{"compound": "Rh(cyclo[CCHCHCHCH]) adsorbed on Al/Rh-terminated RhAl(110) precovered with 4.9 AlCl per nm²", "system": "1.01 nm² cell", "method": "rev-vdW-DF2", "remark": "an adsorbed state may be short-lived", "d_min(Rh–Al), adsorbate Rh to surface Al [Å]": 2.55, "d_min(Rh_ads-Rh_surf) [Å]": 2.91, "d_min(C–Rh), adsorbate C to surface Rh [Å]": 2.07, "length of the longest Rh-C bond within the adsorbed species [Å]": 2.32, "longest carbon-carbon bond length in the adsorbate [Å]": 1.46}